Computed values

At the r2SCAN with HSE06 band edges level, interstitial Ti in Al7BN8 [Cm] (an ordered alloy, in the growth that favours it most, with chemical potentials relative to the elements of -1.89 eV for Ti) (remark: a lower state may be missing; the host itself is unstable; the chemical potentials are unsure; an unsure finite-size correction; not checked against measurements) shows a formation energy at the VBM for charge state +4 of -4.74 eV and a formation energy at the VBM for charge state +3 of -3.35 eV.